r2SCAN+rVV10 run on bare (0001)-oriented ruthenium surface, surface Ru atom (bonded to H and 9 Ru, and to C of the adsorbate; 0.1 Å above the adsorbate-free surface's top heavy atom; one of 4 alike) beside reacted HfCp2Me2 (split into C11H13Hf (on Ru) and CH3 (on Ru)), 0.99 nm⁻² coverage (remark: other products may be lower) finished: bond length Ru-H = 1.98 Å, shortest bond length Ru-Ru = 2.63 Å, longest bond length Ru-Ru = 2.74 Å, bond length Ru-C (to the adsorbate) = 2.45 Å
r2SCAN+rVV10 run on RuAl(110) (clean surface), surface Ru atom (bonded to H, 6 Al and 4 Ru, and to P of the adsorbate; 0.1 Å above the adsorbate-free surface's top heavy atom; one of 2 alike) beside reacted PH3 (split into HP (on Ru) and 2 × H (on Ru)), 1.00 nm⁻² coverage (remark: other products may be lower) finished: bond length Ru-H = 1.77 Å, shortest bond length Ru-Al = 2.59 Å, longest bond length Ru-Al = 2.70 Å, shortest bond length Ru-Ru = 2.99 Å, longest bond length Ru-Ru = 3.07 Å, bond length Ru-P (to the adsorbate) = 2.20 Å